Computed values

## elementary step COH* + * → OH* + C* on Cu(111)
RPBE//rev-vdW-DF2 results
remark: not checked against measurements
reaction energy relative to isolated adsorbed species, without coadsorbate interactions: 1.29 eV

## bond scission of adsorbed HN(CH3)2 that gives N(CH3)2* and H* on molybdenum (110)
optB88-vdW//rev-vdW-DF2 results
remark: not checked against measurements
reaction energy relative to isolated adsorbed species, without coadsorbate interactions: -0.72 eV

## clean Ru(0001) surface, reaction iPrOH → OiPr* + H* (by O-H scission; iPrOH = isopropanol), simulation cell cross-section 1.01 nm²
optB88-vdW//r2SCAN+rVV10 results
remark: not checked against measurements
reaction energy to the adsorbed products, relative to the separated reactants: -1.68 eV

## α-cristobalite SiO2(101) surface with a single-silanol density of 4.9 nm⁻², reaction O-Sn(NMe2)3* + O → O-Sn(NMe2)2(NMeCH2)* + OH (hydrogen abstraction by a radical; following O-H* + Sn(NMe2)4 → O-Sn(NMe2)3* + HNMe2; the grafted Sn is bonded to one O of the surface), periodic surface cell, 1.63 nm²
rev-vdW-DF2//r2SCAN+rVV10 results
remark: not checked against measurements
ΔE_rxn from the separated reactants to the separated products, at the most favourable site found: -0.76 eV

## bond scission of adsorbed Rh(CH2CHCHCH2) that gives Rh(CH2CHCCH2)* and H* on rhodium (211)
r2SCAN+rVV10//rev-vdW-DF2 results
remark: this method puts whole depositions too far uphill; the slab's lower magnetic state isn't used
reaction energy relative to isolated adsorbed species, without coadsorbate interactions: 0.09 eV

## Si(110) with one H on each top Si atom, etch step (*Si)(*SiH)SiF2 + F(g) → (*SiH)SiF3 + *Si• (F• breaking the Si-Si back bond; once the site has reacted with 1 HF), 1.25 nm^2 surface supercell
rev-vdW-DF2//r2SCAN+rVV10 results
remark: not checked against measurements
reaction energy referenced to the separated reactants: -4.70 eV

## the reaction Ir(cod)(Cp)* → Ir(cod)* + (Cp)* on Ir(111), cod: 1,5-cyclooctadiene
r2SCAN+rVV10//rev-vdW-DF2 results
remark: this method puts whole depositions too far uphill
reaction energy relative to isolated adsorbed species, without coadsorbate interactions: -3.17 eV